Calculated properties

monoclinic Hf3Zr2S9Se (space group Cm, no. 8), I replacing S (site 4 of 9), 1-in-18 replacement / r2SCAN+D3(BJ)-ATM (remark: doubtful: it includes the strain energy of another functional's geometry) / substitution energy: 1.06 eV
trigonal NiCuAl (space group P3m1, no. 156), neutral Al-on-Ni antisite, 27-atom cell, chemical potentials of the pure elements / DFT (PBE) / defect formation energy: -0.46 eV
(100) orthorhombic ordered Si0.5Ge0.5 surface (space group Iba2, no. 45), H-capped slab of thickness 13.5 Å / DFT (r2SCAN) / ionization potential: 4.25 eV
monoclinic ordered Sc0.8Ga0.2N (space group C2/m, no. 12) / PET-MAD-S 1.6 (machine-learned potential) / volume: 10.9 Å³ per atom
monoclinic Rb4PdPtC4 (space group C2/m, no. 12) / HSE06@PBE / computed band gap: 2.21 eV
orthorhombic In2CdSnO4 (space group Pmm2, no. 25), neutral In-on-Sn antisite, 32-atom cell, chemical potentials of the pure elements / PET-OMAD-S (machine-learned potential) / defect formation energy: 0.05 eV
orthorhombic HfZrN (space group Pmn2_1, no. 31), Ta replacing Zr, 1-in-8 replacement / DFT (PBEsol) / substitution energy: 0.60 eV
tetragonal FeCo2 (space group I4/mmm, no. 139) / DFT (PBEsol) / density of states within about 0.2 eV of the Fermi level: 0.759 states/eV per atom / mean Fermi velocity: 3.897 10⁵ m/s / spin polarisation near the Fermi level: -51.07 % / largest spin moment on one atom: 2.558 μB
AuAg3 (space group P63/mmc), (0001) surface, 7.1 Å film / DFT (LDA) / work function: 5.14 eV
c-boron nitride / rSCAN (remark: doubtful: it includes the strain energy of another functional's geometry) / energy of formation: -1.38 eV per atom [lab value: formation enthalpy = -266.8 kJ/mol (cubic (c-BN), 298 K, fluorine combustion calorimetry)]
monoclinic Hf2VTiSi4 (space group Pm, no. 6), W replacing vanadium, 1-in-4 replacement / DFT (r2SCAN) (remark: doubtful: it includes the strain energy of another functional's geometry) / substitution energy: 0.79 eV
(10-10) rhombohedral ordered Hf0.5Zr0.5C surface (space group R-3m, no. 166), 3.8 Å thin film / DFT (r2SCAN) / computed smallest direct gap: 0.641 eV
TiNbRu4Al2 (space group P4/mmm), neutral Ti-on-Al antisite (site 2 of 2), 32-atom cell, from the pure elements / DFT (r2SCAN) / defect formation energy: -0.07 eV
LiFeP (space group P4/nmm), neutral P vacancy, 24-atom cell, from the pure elements / DFT (PBE) (remark: doubtful: it includes the strain energy of another functional's geometry) / defect formation energy: 3.64 eV
monoclinic Ta2TiVSe8 (space group C2/m, no. 12) / vdW-DF-C09 (remark: doubtful: it includes the strain energy of another functional's geometry) / energy of formation: -0.73 eV per atom
orthorhombic AlRhCo2 (space group Pmmm, no. 47) / DFT (PBEsol) / density of states within about 0.4 eV of the Fermi level: 1.347 states/eV per atom / spin polarisation near the Fermi level: -29.13 % / largest spin moment on one atom: 1.044 μB